DFT results

* H-terminated Si(100)-(2×1) (one H per dimer atom), etch step (*Si)2(*SiH)SiF + HF(g) + H2O(g) → (*Si)2SiF2 + *SiH2 + H2O(g) (HF breaking the Si-Si dimer bond, with H2O as the proton's relay; doped with As; As in place of a subsurface Si, two bonds from the site), simulation cell of 1.18 nm²: rev-vdW-DF2//r2SCAN+rVV10 (remark: not checked against measurements; a state is metallic, and so sensitive to the k-mesh) co-adsorption energy of both molecules before reaction (negative if bound) -0.77 eV
* NH2/OH/NH-terminated a-Si2N2O (1.7, 3.4 and 3.4 groups/nm², respectively), etch step (*N)(*O)2Si(NH2) + HF(g) + H2O(g) → (*N)(*O)2SiF + H2O(g) + NH3(g) (HF replacing NH2, with H2O as the proton's relay), fourfold-coordinated Si, initially 1.63/1.64 Å from its O neighbors and 1.71/1.72 Å from its N neighbors, 1.71 Å bond dissociates, 1.18 nm² simulation cell: transition-state theory on RPBE//r2SCAN+rVV10 (remark: r2SCAN+rVV10 missed its lab check on barriers; its edge-sharing tetrahedra may be unusually reactive; one patch of a glass that a learned potential made; one site of one small amorphous model; the products lie above the transition state; the surface is metastable, as it has a lower form) log10 of the rate constant of crossing the barrier in s⁻¹ (from the adsorbed state, 25 °C) -0.3, log10 of the rate constant of crossing the barrier in s⁻¹ (from the adsorbed state, 250 °C) 5.0, log10 of the rate constant of crossing the barrier in s⁻¹ (from the adsorbed state, 600 °C) 7.7
* a-InGaZnO4 obtained at a quenching rate of 270 K ps⁻¹, Ga atom (neighbours O at 1.82, 1.86, 1.89 and 1.93 Å; nearest metal Zn at 3.27 Å; 2.43 Å from the defect) at interstitial H (charge +1; as a hydroxyl; nearest metals Ga at 2.4 Å, In at 2.6 Å, In at 2.8 Å, Zn at 2.9 Å and Ga at 3.1 Å): DFT-r2SCAN (remark: such values missed their lab check; a learned potential made the glass) quadrupole coupling C_Q of ⁷¹Ga 16.5 MHz, field-gradient asymmetry η 0.15
* AbC BcA-stacked parallel HfSe2-on-ZrSe2 heterobilayer, bottom-up stacking notation, uppercase anions, strained into a commensurate 1×1 cell: rev-vdW-DF2 (remark: not checked against measurements) valence band maximum relative to the vacuum above -5.654 eV, conduction band minimum relative to the vacuum above -5.373 eV
* elementary step CHF3* + * → CF3* + H* on Rh(111): r2SCAN+rVV10//rev-vdW-DF2 (remark: not checked against measurements; the slab's lower magnetic state isn't used) reaction energy (each species adsorbed separately) -0.47 eV
* Ta (Im-3m), free-standing 0.98 nm diameter [111] nanowire, 12 atoms per repeat: RPBE on rescaled r2SCAN geometries (remark: functionals differ widely on its moments) largest atomic magnetic moment 0.16 μB, lowest atomic magnetic moment (negative if opposed to the largest) 0.00 μB, net sum of the atomic magnetic moments (per 12-atom cell) 0.99 μB
* bare RuAl(110), etch step CHF3(g) → CHF2 (on 2 Ru) + F (on 1 Al and 1 Ru) (CHF3 breaking its C-F bond), 1.00 nm² cell: r2SCAN+rVV10 (remark: r2SCAN+rVV10's magnetism here may be an artefact) Bader charge of the reacting Al atom at the transition state 2.06 e, Bader charge of the reacting C atom at the transition state 1.53 e, Bader charge of the reacting F atom at the transition state -0.81 e
* the aqueous cleavage of the Si-C bond of SiF3-CH3 (a cluster model of a low-k organosilicate) by HF2⁻, no further explicit waters, etchant at 1 mol/L, associative path: LC-ωPBE-D3(BJ)/SMD//B3LYP-D4 (remark: this method missed its lab check; no saddle was found, so a constrained structure stands in for it; in ωB97M-V/SMD it lies below a neighboring minimum, so is no barrier from that side; with so few waters the separated reactants lie too high, so the etchant seems too reactive) Gibbs energy of the first transition state relative to the separated reactants (Si-F forms, 25 °C) 27.0 kJ/mol
* clean Cu(111), ordered monolayer of the thiol C6HF5S (R-SH → RS* + ½ H2, R = pentafluorophenyl), surface density 2.6 molecules per nm², 1 in each cell: r2SCAN+rVV10 on rev-vdW-DF2 geometries (remark: not checked against measurements) work function of the uncoated surface 4.97 eV
* otherwise H-covered Ge(110), band of the Ge-H stretch of GeH bonded to three Ge (2 modes per cell) at the reacting site before the step Si2H6(g) → Si2H5* + H* (at two bonded surface atoms (bare Ge and bare Ge)), 1.4 nm² cell: r2SCAN+rVV10 (remark: not checked against measurements; this method's intensities are noisy on Si and Ge, and weak ones by twofold or more) infrared intensity (per cell, field normal to the surface) 36 km/mol
* the Σ3 (77-5)/(-1 -1 11)[1-10] asymmetric tilt grain boundary in rock-salt MgO: DFT-PBEsol (remark: not checked against measurements; a lower structure may exist) grain boundary energy 2.417 J/m²
* amorphous MoO3 with 4.1 OH per nm² (a model of molybdenum's native oxide), reaction O-H* + HfCl4 → O-HfCl3* + HCl at a full inhibitor layer of (dimethylamino)trimethylsilane (bound by SiMe3(NMe2) + H* → SiC3H9* + C2H7N; 2.7 per nm²), 1.46 nm² cell, gas at 10 Pa: transition-state theory on HSE06-D3(BJ)//r2SCAN+rVV10 (remark: not checked against measurements; a surface atom is drawn up, over an unknown barrier; from a constrained structure, not a true saddle; one patch of a glass that a learned potential made; the products lie above the transition state; with estimated vibrations) Arrhenius activation energy of the reaction from the adsorbed state (250 °C) 0.41 eV, log10 of the rate constant of the reaction from the adsorbed state in s⁻¹ (250 °C) 9.1, log10 of the reaction probability per collision (250 °C) -2.0
* gas-phase dissociation InMe3(py)⁻ → InMe3⁻ + pyridine, py: pyridine: ωB97M-V//ωB97X-D3(BJ) (remark: not checked against measurements) dissociation energy at 0 K 1.06 eV
* clean NiSi(010) slab (Miller indices referred to the Pnma cell with b shortest), surface Si atom (bonded to 4 Ni and Si, and to Zn of the adsorbate; 0.2 Å above the adsorbate-free surface's top heavy atom; one of 2 alike) beside reacted ZnEt2 (split into C2H5Zn (on Ni and Si) and C2H5 (on Si)), at a coverage of 0.44/nm²: PBEsol ΔSCF on r2SCAN+rVV10 geometries (remark: its lab check passed, but had no case like this; the thin slab distorts; the surface is metastable, as it has a lower form; other products may be lower) core-level Si 2p3/2 binding energy (from the Fermi level, calibrated to one measured line) 99.13 eV, core-level Si 2p3/2 binding-energy shift (relative to the substrate's own line) -0.64 eV
* the reaction Al(CH3)Cl2* → Al(CH3)Cl* + Cl* on Co(0001): harmonic transition-state theory on optB88-vdW//rev-vdW-DF2 (remark: the same calculation in rev-vdW-DF2 missed its lab check on barriers; an earlier saddle may be higher; a reactant or product has no intact minimum; further bonds break past the saddle) log10 of the backward rate constant in s⁻¹ (300 °C, per site at unit coverages) 11.8
* MgCl2 in its bulk form (R-3m), etch reaction MgCl2(s) + 2 Hhfac(g) → Mg(hfac)2(g) + 2 HCl(g): ωB97M-V//r2SCAN+rVV10 (remark: only r2SCAN+rVV10 has a lab check's verdict) overall reaction energy per atom removed 1.24 eV